1. formation of RhF$_{5}$* and F* from RhF$_{6}$* on the Al/Rh-terminated RhAl(110) slab at an initial coverage of 15.8 Rh* per nm², A = 1.01 nm²: rev-vdW-DF2 (remark: the surface itself rearranges) Rh-F distance in the transition state (breaking bond) 2.33 Å, magnitude of the transition state's imaginary frequency (rigid slab) 59 cm-1, net Bader charge on the adsorbate in the transition state -1.68 e, zero-point correction to the forward barrier -0.04 eV